Simulation summary

(101) face of alpha-cristobalite SiO2 carrying 4.9 hydroxyls per square nanometre as single silanols, O atom (in ClOV; bonded to V; accepting an H bond from O) of the adsorbed product of the step O-VOCl2* + H → O-VOCl* + HCl (earlier: VOCl3 binds at O-H and loses Cl as HCl), coverage 0.61 per nm² by r2SCAN+rVV10 (remark: the product may have lower forms) -> internuclear distance of the oxygen-vanadium bond 1.59 Å, acceptor···H separation in the H bond accepted from O–H 1.72 Å, vertical offset Δz from the highest non-H atom of the pre-adsorption surface 1.3 Å